ωB97M-V//ωB97X-D3(BJ) predicts that the gas-phase dissociation IrCp(C2H4)2⁻ → Ir(C2H4)2⁻ + Cp (remark: not checked against measurements; the ion is at best metastable) has a ΔE_diss(0 K) of 2.46 eV.
ωB97M-V//ωB97X-D3(BJ) gives the gas-phase dissociation V(OH)3⁻ → V(OH)2⁻ + OH (remark: not checked against measurements; a ground state's spin is unsure; spin-contaminated) a ΔE_diss(0 K) of 4.47 eV.
ωB97M-V//ωB97X-D3(BJ) gives the gas-phase dissociation Zr(CH2Ph)Cl3⁺ (rearranged) → ZrCl3⁺ + CH2Ph (remark: not checked against measurements) a ΔE_diss(0 K) of 3.03 eV.
ωB97M-V//ωB97X-D3(BJ) gives the gas-phase dissociation SnCl2(PMe3)⁺ → SnCl2 + PMe3⁺ (remark: not checked against measurements) a ΔE_diss(0 K) of 0.93 eV.